When the gas-phase dissociative electron attachment e⁻ + Hf(MeCp)2(OMe) → Hf(MeCp)2⁻ + OCH3 is calculated with ωB97M-V//ωB97X-D3(BJ) (remark: not checked against measurements), the thermodynamic energy threshold E_thr at 0 K is 5.03 eV.
We ran B2GP-PLYP-D3(BJ)//ωB97X-D3(BJ) on the gas-phase dissociative electron attachment e⁻ + Rh(hfac)(CO)2 → Rh(CO)2 + hfac⁻ (hfac: hexafluoroacetylacetonato) (remark: not checked against measurements) and found that its thermodynamic energy threshold E_thr at 0 K is 0.46 eV.